DFT results

At the r2SCAN + spin-orbit coupling level, CaCu$_{2}$O$_{4}$ in No. 88 (remark: The undoped crystal's own electrons and holes change the coefficient by 10 μV/K or more up to 10¹⁸ per cm³ at 600 K and up to 10¹⁹ at 900 K, and the second set's often at heavier doping and lower temperature too. Those values, of which some even have their sign reversed, hang on the gap, and on giving electrons and holes the same relaxation time. r2SCAN usually makes a gap too narrow; The holes are so heavy that they may hop rather than move in bands, which the calculation assumes) shows a thermopower S (undoped, a direction, 600 K) of -448 uV/K, a thermopower S (undoped, a direction, 900 K) of -327 uV/K, an intrinsic c-axis thermopower at 600 K of -464 uV/K and an intrinsic c-axis thermopower at 900 K of -360 uV/K.
At the HSE06 + spin-orbit coupling level, AuGa$_{5}$Te$_{8}$ in No. 5 shows an undoped Seebeck coefficient along the best-conducting direction at room temperature of -321 uV/K, an undoped Seebeck coefficient along the best-conducting direction at 600 K of -264 uV/K, an undoped Seebeck coefficient along the best-conducting direction at 900 K of -210 uV/K, an intrinsic Seebeck coefficient along the second most conductive axis at room temperature of -225 uV/K, an intrinsic Seebeck coefficient along the second most conductive axis at 600 K of -121 uV/K and an intrinsic Seebeck coefficient along the second most conductive axis at 900 K of -91 uV/K.